Simulation summary

Task: estimate the r2SCAN+rVV10 result for the ScSe(100) [Fm-3m]/Hf<sub>5</sub>Te<sub>4</sub>(110) [I4/m] interface.
Answer: work of separation 0.84 J/m², shortest distance across 2.76 Å and contact potential -0.09 eV

Task: estimate the HSE06 with spin–orbit coupling result for ZnO/Mg0.25Zn0.75O on GaN(0001) (remark: this method failed a lab check: barrier for holes).
Answer: hole barrier from the first layer into the second 0.225 eV

Task: estimate the r2SCAN+rVV10 with HSE06 band edges result for a LaMg<sub>3</sub>(111) [Fm-3m] contact on CaSnF<sub>6</sub>(01-12) [R-3] (remark: this method failed a lab check: a barrier's change between two metals on one substrate).
Answer: electron barrier 0.50 eV and hole barrier 7.47 eV

Task: estimate the DFT-r2SCAN result for Sb in place of Si at the interface of CoSi2(001) on Si(001), with half a plane of Co (1.69×10¹⁴ per cm²) (remark: the contact is strongly strained; an idealized interface; this method failed its lab check).
Answer: energy relative to the main interface site (in place of Si, in the interior of Si) 0.90 eV, energy relative to the main interface site (in place of Si, in the seventh atomic layer of Si) 0.77 eV, energy relative to the main interface site (in place of Si, in the third atomic layer of Si) 0.39 eV, energy relative to the main interface site (in place of Si, in the second atomic layer of Si) 0.24 eV, energy relative to the main interface site (in place of Si, in the first atomic layer of Si) 0.14 eV and energy relative to the main interface site (in place of Si, in the second atomic layer of CoSi2) 0.00 eV